First-principles data

We ran ωB97M-V//ωB97X-D3(BJ) on the gas-phase ion-pair formation e⁻ + SiMe(OEt) → SiMe⁺ + OEt⁻ + e⁻ (remark: not checked against measurements) and found that its thermochemical onset at 0 K is 9.96 eV. We ran CCSD(T)//ωB97X-D3(BJ) on the gas-phase dissociative ionization e⁻ + BaS → Ba⁺ + S + 2 e⁻ (remark: not checked against measurements) and found that its thermochemical onset at 0 K is 9.42 eV. We ran CCSD(T)//ωB97X-D3(BJ) on the gas-phase dissociative ionization e⁻ + Ru(CO)2(NH3) → Ru(CO)2 + NH3⁺ + 2 e⁻ (remark: not checked against measurements) and found that its thermochemical onset at 0 K is 11.62 eV. We ran PBE0-D3(BJ)//ωB97X-D3(BJ) on dissociative electron ionisation of an isolated GeBr2I2 molecule into GeBr2I⁺, atomic iodine and 2 outgoing electrons (remark: not checked against measurements) and found that its thermochemical onset at 0 K is 10.31 eV. We ran ωB97M-V//ωB97X-D3(BJ) on the gas-phase dissociative ionization e⁻ + ZrEtCl3 → ZrCl3 + C2H5⁺ + 2 e⁻ (remark: not checked against measurements) and found that its thermochemical onset at 0 K is 10.79 eV. When the gas-phase ion-pair formation e⁻ + BCl → B⁺ + Cl⁻ + e⁻ is calculated with CCSD(T)//ωB97X-D3(BJ) (remark: not checked against measurements), the thermochemical onset at 0 K is 9.92 eV. When dissociative electron ionisation of an isolated AsO2F molecule into AsOF⁺, atomic oxygen and 2 outgoing electrons is calculated with r2SCAN-D4//ωB97X-D3(BJ) (remark: not checked against measurements), the thermochemical onset at 0 K is 14.02 eV. When the gas-phase dissociative ionization e⁻ + GeCl3(SMe) → GeCl2(SMe)⁺ + Cl + 2 e⁻ is calculated with B2GP-PLYP-D3(BJ)//ωB97X-D3(BJ) (remark: not checked against measurements), the thermochemical onset at 0 K is 11.36 eV. We ran ωB97M-V//ωB97X-D3(BJ) on the gas-phase ion-pair formation e⁻ + Ge(OH)(OtBu) → Ge(OH)⁺ + OtBu⁻ + e⁻ (remark: not checked against measurements) and found that its thermochemical onset at 0 K is 9.01 eV. We ran ωB97M-V//ωB97X-D3(BJ) on the gas-phase dissociative ionization e⁻ + GeF(OH) → Ge(OH) + F⁺ + 2 e⁻ (remark: not checked against measurements) and found that its thermochemical onset at 0 K is 23.10 eV. When the gas-phase dissociative electron attachment e⁻ + AsH2(NEt2) → AsH(NEt2)⁻ + H is calculated with CCSD(T)//ωB97X-D3(BJ) (remark: not checked against measurements), the thermochemical onset at 0 K is 1.83 eV. When the gas-phase dissociative ionization e⁻ + AlHMe2 → AlMe2 + H⁺ + 2 e⁻ is calculated with r2SCAN-D4//ωB97X-D3(BJ) (remark: not checked against measurements), the thermochemical onset at 0 K is 17.05 eV. When the gas-phase dissociative ionization e⁻ + InMe2(OCH2CF3) → InMe2 + OCH2CF3⁺ (rearranged) + 2 e⁻ is calculated with B2GP-PLYP-D3(BJ)//ωB97X-D3(BJ) (remark: not checked against measurements), the thermochemical onset at 0 K is 11.55 eV. We ran ωB97M-V//ωB97X-D3(BJ) on dissociative electron attachment to gas-phase NiHF yielding H⁻ and NiF (remark: not checked against measurements) and found that its thermochemical onset at 0 K is 1.99 eV. When the Cl⁻ + Co(OH)⁺ ion-pair channel of gas-phase CoCl(OH) under electron impact is calculated with B2GP-PLYP-D3(BJ)//ωB97X-D3(BJ) (remark: not checked against measurements), the thermochemical onset at 0 K is 8.93 eV. We ran CCSD(T)//ωB97X-D3(BJ) on the gas-phase ion-pair formation e⁻ + SnH2Et2 → SnHEt2⁺ + H⁻ + e⁻ (remark: not checked against measurements) and found that its thermochemical onset at 0 K is 9.06 eV. When the gas-phase dissociative electron attachment e⁻ + SiH3(CH2SiMe3) → SiH2(CH2SiMe3) + H⁻ is calculated with r2SCAN-D4//ωB97X-D3(BJ) (remark: not checked against measurements), the thermochemical onset at 0 K is 3.02 eV. When the gas-phase dissociative ionization e⁻ + Hf(OMe)4(NHMe2) → Hf(OMe)3(NHMe2)⁺ + OCH3 + 2 e⁻ is calculated with ωB97M-V//ωB97X-D3(BJ) (remark: not checked against measurements), the thermochemical onset at 0 K is 9.08 eV. We ran ωB97M-V//ωB97X-D3(BJ) on the gas-phase dissociative electron attachment e⁻ + SiPhCl3 → SiCl3⁻ + Ph (remark: not checked against measurements) and found that its thermochemical onset at 0 K is 1.42 eV. We ran r2SCAN-D4//ωB97X-D3(BJ) on the F-loss channel forming CF2CF2CFO⁻ in DEA to gaseous C2F5COF (parent molecule: pentafluoropropionyl fluoride) (remark: not checked against measurements) and found that its thermochemical onset at 0 K is 3.04 eV. When the appearance of O⁺ from gaseous Zr(O)H under electron impact (co-products: ZrH + 2 e⁻) is calculated with r2SCAN-D4//ωB97X-D3(BJ) (remark: not checked against measurements; a ground state's spin is unsure), the thermochemical onset at 0 K is 21.56 eV. We ran r2SCAN-D4//ωB97X-D3(BJ) on the gas-phase dissociative electron attachment e⁻ + (CF3CO)2O → CF3C(O)OCO + CF3⁻ (parent molecule: trifluoroacetic anhydride) (remark: not checked against measurements) and found that its thermochemical onset at 0 K is 1.97 eV. When the gas-phase dissociative electron attachment e⁻ + NiH(acac) → Ni(acac)⁻ + H (acac: acetylacetonato) is calculated with ωB97M-V//ωB97X-D3(BJ) (remark: not checked against measurements), the thermochemical onset at 0 K is 2.14 eV. We ran CCSD(T)//ωB97X-D3(BJ) on the gas-phase ion-pair formation e⁻ + BCl3(NCMe) → BCl2(NCMe)⁺ + Cl⁻ + e⁻ (NCMe: acetonitrile) (remark: not checked against measurements) and found that its thermochemical onset at 0 K is 6.53 eV. We ran ωB97M-V//ωB97X-D3(BJ) on the gas-phase dissociative ionization e⁻ + Se(vinyl)Cl → SeCl + C2H3⁺ + 2 e⁻ (remark: not checked against measurements) and found that its thermochemical onset at 0 K is 11.46 eV. When CH3⁻ formation from CH3CF3 by gas-phase DEA with loss of neutral CF3 (parent molecule: 1,1,1-trifluoroethane) is calculated with r2SCAN-D4//ωB97X-D3(BJ) (remark: not checked against measurements), the thermochemical onset at 0 K is 4.14 eV. When the gas-phase ion-pair formation e⁻ + MoCpCl → MoCp⁺ + Cl⁻ + e⁻ is calculated with B2GP-PLYP-D3(BJ)//ωB97X-D3(BJ) (remark: not checked against measurements), the thermochemical onset at 0 K is 7.61 eV. We ran PBE0-D3(BJ)//ωB97X-D3(BJ) on the gas-phase dissociative ionization e⁻ + Si(NMe2)(OMe)3 → Si(OMe)3 + NMe2⁺ + 2 e⁻ (remark: not checked against measurements; a ground state's spin is unsure; the ion is taken intact, though it has a lower isomer) and found that its thermochemical onset at 0 K is 12.84 eV. When dissociative electron ionisation of an isolated TiH2Cl molecule into TiHCl⁺, atomic hydrogen and 2 outgoing electrons is calculated with ωB97M-V//ωB97X-D3(BJ) (remark: not checked against measurements), the thermochemical onset at 0 K is 10.31 eV. We ran B2GP-PLYP-D3(BJ)//ωB97X-D3(BJ) on the gas-phase dissociative ionization e⁻ + AlCpCl → AlCp⁺ + Cl + 2 e⁻ (remark: not checked against measurements) and found that its thermochemical onset at 0 K is 10.30 eV. When the gas-phase dissociative ionization e⁻ + CF2 → CF⁺ + F + 2 e⁻ is calculated with CCSD(T)//ωB97X-D3(BJ), the thermochemical onset at 0 K is 14.35 eV. When dissociative electron ionisation of an isolated POF3 molecule into POF2⁺, atomic fluorine and 2 outgoing electrons is calculated with CCSD(T)//ωB97X-D3(BJ) (remark: not checked against measurements), the thermochemical onset at 0 K is 16.11 eV.